DFT results

Task: estimate the RPBE result for the (010) surface of Sr3GaO (Imma).
Answer: DFT-RPBE adsorption energy E_ads of N -0.86 eV